Compound; Symmetry; Method; Result
orthorhombic Au4NiPd4Ta; Cmmm; DFT-PBEsol; "modulus of rigidity (G) 54 GPa; Young's modulus 148 GPa"
orthorhombic Ga2O7Y2Zn; Pnnm; DFT (r2SCAN); "electronic contribution to the dielectric constant 3.89; frequency of the lowest-lying optic mode at the zone centre 44 1/cm; highest zone-centre vibrational frequency including the LO shift 724 1/cm"